Task: estimate the the study of doping limits (r2SCAN+rVV10, against HSE06's band edges) result for KYTe2 [R-3m, rhombohedral].
Answer: p-type doping limit above the VBM -0.31 eV and n-type dopability limit below the conduction-band minimum (CBM) -0.77 eV

Task: estimate the the study of doping limits (r2SCAN, against HSE06's band edges) result for Ag2BeSiTe4 [I-4].
Answer: p-type doping limit above the VBM -0.12 eV and n-type dopability limit below the conduction-band minimum (CBM) 0.96 eV